Simulation summary

Re at the bcc Mo Σ9 (221)[1-10] symmetric tilt GB, one Mo atom replaced by solute per 0.89 nm² of GB, 2.7 Å from the boundary plane by r2SCAN meta-GGA (remark: this method missed its lab check) -> energy change on moving the solute from a substitutional site in bulk Mo to the segregation site -0.11 eV
Pt at the coincidence interface of Mo(001) with TiN(001), one solute atom per 0.79 nm², matched at 8:9 surface cells, rotated by 45°, TiN strained by -0.7% and -0.7% by RPBE (remark: not checked against measurements; an idealized interface, with no sites tried inside the TiN) -> solute binding energy at the most stable site relative to a substitutional site in bulk Mo, negative if bound -2.58 eV